DFT results

Crystal & Space group & System & Theory & Result & experiment \\
\hline
Ca20Si8O33(CO3)3 & P1 & - & r²SCAN & heat of formation -3.08 eV/atom & - \\
Sc7IrBr12 & R-3 & - & r2SCAN+rVV10 & atomic volume 26.8 Å^3/atom & - \\
baddeleyite titanium dioxide(001) surface & - & - & r²SCAN & surface formation energy 1.11 J m-2 & TiO2 (rutile, P42/mnm): mean surface energy = 2.2 J/m² (surface enthalpy) \\
NaNi34Zn23GaGe5 & Amm2 & - & r²SCAN & bulk modulus K 163 GPa & - \\
ordered Cs2Li2CuGaSe2.5S1.5 & C2 & - & r²SCAN & D_calc 4.36 g cm⁻³; E_hull (compound itself excluded from the hull) 30 meV per atom; atomisation energy per atom 3.39 eV/atom & - \\
GdYSc3GaO6(O2)3 & P1 & - & HSE & calculated minimum direct band gap 5.22 eV & - \\
Nb3MoN6 & Pmc21 & - & r²SCAN & shear modulus 188 GPa; E 474 GPa & - \\
Pt11Ge6 & C222 & - & r²SCAN & heat of formation -0.38 eV/atom & - \\
Ba4Ga8Ge15 & I-42m & - & r²SCAN & shear modulus 49 GPa; E 118 GPa & - \\
Ca2Zr10Sb2N5 & I-4m2 & - & r²SCAN & heat of formation -1.34 eV/atom & - \\
NiAu7In & Cm & - & r²SCAN & heat of formation -0.01 eV/atom & - \\
BaLaCuThS5 & Fmmm & neutral vacant S site (Vac_S) & r²SCAN & vacancy-induced change in total magnetic moment 0.00 Bohr magnetons & - \\